formula & space group & system & functional & remark & result \\
\hline
rhombohedral B13C2 & - & C 1s photoelectron line, reference: graphite, in space group 194 & DFT-r2SCAN & - & BE relative to E_F 281.09 eV; core-level shift (CLS) -3.31 eV; initial-state contribution to the binding energy shift -3.18 eV; final-state contribution to the core-level shift -0.13 eV \\
AlTi4N3 (aluminum titanium nitride) & P63/mmc & - & DFT-r2SCAN & - & Al phonon band center 255 cm⁻¹; Ti phonon band center 289 cm⁻¹; N phonon band center 557 cm⁻¹ \\
In2S3 & R-3 & - & DFT-r2SCAN & - & highest phonon frequency ω_max 341 cm⁻¹; maximum longitudinal phonon frequency at the Gamma point 339 cm⁻¹; DOS-weighted average phonon frequency ω_av 184 cm⁻¹; Debye temperature Θ_D based on the mean phonon frequency ⟨ω⟩ 354 K; widest phononic band gap 0 cm⁻¹; ZPE 34.3 meV per atom \\
La3CrWO6S3 & P63/m & - & DFT-r2SCAN & - & pressure coefficient of the highest-frequency mode 2.8 cm-1/GPa; mode Grüneisen parameter γ(ω_max) 0.40; lowest Grüneisen parameter among modes from 50 cm-1 upward 0.4; incompressibility 109 GPa \\
K2Sn(OH)6 & R-3 & holes & r²SCAN with spin–orbit coupling & The holes are so heavy that they may hop rather than move in bands, which the calculation assumes & peak τ-scaled power factor σS²/τ at 300 K 16 ×10¹⁰ W/(m K² s); peak τ-scaled power factor σS²/τ at 600 K 18 ×10¹⁰ W/(m K² s); peak τ-scaled power factor σS²/τ at 900 K 17 ×10¹⁰ W/(m K² s) \\
Ca4IrO6 & R-3c & at 300 K & DFT-r2SCAN & - & phononic part of the thermal conductivity 4.0 W/m·K; lattice thermal conductivity κ_l in the absence of isotopic disorder 4.0 W/m·K; lattice thermal conductivity κ_L for 100 nm grains 3.2 W/m·K; lattice heat diffusivity 1.5 mm²/s; volumetric specific heat at constant volume 2.68 MJ/(m³ K); C_v-weighted anharmonic phonon linewidth as % of frequency 2.4 \\
CaAgScS3 (calcium silver scandium sulfide) & P21/m & - & DFT-r2SCAN & - & per-axis rms displacement of Ag atoms from equilibrium at 298 K 0.212 Å; per-axis rms displacement of Ca atoms from equilibrium at 298 K 0.118 Å; per-axis rms displacement of Sc atoms from equilibrium at 298 K 0.103 Å; per-axis rms displacement of S atoms from equilibrium at 298 K 0.118 Å \\
chalcopyrite zinc silicon diphosphide & I-42d & P 2p3/2 photoelectron line & DFT-HSE06 & - & BE relative to the VBM 128.05 eV \\
AgMg2InS4 (silver magnesium indium sulfide) & I-42m & - & DFT-r2SCAN & - & effective LO phonon energy ħω_LO 42 meV \\
La2Rh2Au & Cmmm & - & PBEsol with spin–orbit coupling & - & SC transition temperature (mu star = 0.10) 4.2 K; SC transition temperature (mu star = 0.16) 2.4 K \\
C6H4BrCu2N5 & Cc & electrons as charge carriers & HSE06 with spin–orbit coupling & The electrons are so heavy that they may hop rather than move in bands, which the calculation assumes & absolute Seebeck coefficient S(T = 900 K) at doping level N = 1e+18 cm⁻³ -779 μV/K; absolute Seebeck coefficient S(T = 900 K) at doping level N = 1e+19 cm⁻³ -581 μV/K; absolute Seebeck coefficient S(T = 900 K) at doping level N = 1e+20 cm⁻³ -382 μV/K; absolute Seebeck coefficient S(T = 900 K) at doping level N = 1e+21 cm⁻³ -179 μV/K \\
Gd4Zr3O12 (gadolinium zirconium oxide) & P1 & 300 K & DFT-r2SCAN & - & 100 × F_cubic/F_harmonic at classical thermal displacements 14; 100 × τ_4ph⁻¹/τ_total⁻¹ for heat-carrying modes 12; tunnelling contribution as a percentage of thermal conductivity 24 \\